Simulation summary

Compound & Case & Theory & Isotropic ¹¹B hyperfine coupling a [MHz] & Axial ¹¹B hyperfine coupling b (A∥ = a + 2b) [MHz] & Quadrupole coupling eQVzz/h of ¹¹B [MHz] & Net spin on the atom (in its Voronoi cell) [electrons] \\
\hline
c-boron nitride & carbon dopant on a nitrogen site complexed with a sulfur dopant on a nitrogen site, charge +1, spin 1/2, about Cs symmetry, nucleus: B with 3 N at 1.54 to 1.55 Å and 1 C at 1.70 Å, 1.7 Å from the atom with the most spin & DD-PBE0 on HSE06 geometries & 23.3 & 14.3 & 0.99 & 0.123 \\